DFT results

r2SCAN+rVV10 run on free-standing (001) slab of monoclinic (P21/c) ZrO2 with 6 cation layers, 1 O replaced by 2 F apiece on each surface per 27 Å² cell (remark: not checked against measurements) finished: mean QTAIM charge of the cations in cation plane 1 from the surface (top and bottom averaged) = 2.70 e, mean QTAIM charge of the cations in cation plane 2 from the surface (top and bottom averaged) = 2.67 e, mean QTAIM charge of the cations in cation plane 3 from the surface (top and bottom averaged) = 2.67 e
r2SCAN+rVV10 run on free-standing (010) slab of monoclinic (P21/c) Hf0.5Zr0.5O2 with 5 cation layers, Hf and Zr alternating from plane to plane, clean and uncapped (remark: not checked against measurements; it may have no barrier to the lower form; only metastable) finished: average Bader charge per cation in cation layer 1 from the higher-E_vac surface = 2.62 e, average Bader charge per cation in cation layer 2 from the higher-E_vac surface = 2.65 e, average Bader charge per cation in cation layer 3 from the higher-E_vac surface = 2.66 e, average Bader charge per cation in cation layer 4 from the higher-E_vac surface = 2.66 e, average Bader charge per cation in cation layer 5 from the higher-E_vac surface = 2.57 e
r2SCAN+rVV10 run on a free-standing (110) film of 12 cation layers cut from zinc blende (F-43m) AlN, indexed on a 4.4 × 4.4 × 4.4 Å cell, bare (remark: not checked against measurements) finished: mean QTAIM charge of the cations in cation plane 1 from the surface (top and bottom averaged) = 2.35 e, mean QTAIM charge of the cations in cation plane 2 from the surface (top and bottom averaged) = 2.41 e, mean QTAIM charge of the cations in cation plane 3 from the surface (top and bottom averaged) = 2.40 e, mean QTAIM charge of the cations in cation plane 4 from the surface (top and bottom averaged) = 2.41 e, mean QTAIM charge of the cations in cation plane 5 from the surface (top and bottom averaged) = 2.41 e, mean QTAIM charge of the cations in cation plane 6 from the surface (top and bottom averaged) = 2.41 e
r2SCAN+rVV10 run on free-standing (010) slab of monoclinic (P21/c) HfO2 with 6 cation layers, O adatoms bound as peroxide, 1 per 26 Å² on each surface (remark: not checked against measurements) finished: mean QTAIM charge of the cations in cation plane 1 from the surface (top and bottom averaged) = 2.62 e, mean QTAIM charge of the cations in cation plane 2 from the surface (top and bottom averaged) = 2.65 e, mean QTAIM charge of the cations in cation plane 3 from the surface (top and bottom averaged) = 2.65 e
r2SCAN+rVV10 run on freestanding 6-cation-layer (100) slab cleaved from bulk C2/m β-Ga2O3, indexed on a 12.2 × 3.0 × 5.8 Å cell, 2×1 cell, with 1 × (O replaced by 2 Cl) on each face per 35 Å² cell (remark: not checked against measurements) finished: mean QTAIM charge of the cations in cation plane 1 from the surface (top and bottom averaged) = 1.90 e, mean QTAIM charge of the cations in cation plane 2 from the surface (top and bottom averaged) = 1.95 e, mean QTAIM charge of the cations in cation plane 3 from the surface (top and bottom averaged) = 1.96 e
r2SCAN+rVV10 run on free-standing rutile (P42/mnm) TiO2(100) slab with 5 cation layers, bare surfaces (remark: not checked against measurements) finished: mean QTAIM charge of the cations in cation plane 1 from the surface (top and bottom averaged) = 2.28 e, mean QTAIM charge of the cations in cation plane 2 from the surface (top and bottom averaged) = 2.36 e, mean QTAIM charge of the cations in cation plane 3 from the surface (top and bottom averaged) = 2.36 e
r2SCAN+rVV10 run on a free-standing (0001) film of 6 cation layers cut from wurtzite (P63mc) ZnO, bare, faces named by its polarization as cut (remark: not checked against measurements; the film left that phase as it relaxed, and what it became depends on the search) finished: average Bader charge per cation in cation layer 1 from the P+ surface = 1.27 e, average Bader charge per cation in cation layer 2 from the P+ surface = 1.28 e, average Bader charge per cation in cation layer 3 from the P+ surface = 1.28 e, average Bader charge per cation in cation layer 4 from the P+ surface = 1.28 e, average Bader charge per cation in cation layer 5 from the P+ surface = 1.28 e, average Bader charge per cation in cation layer 6 from the P+ surface = 1.27 e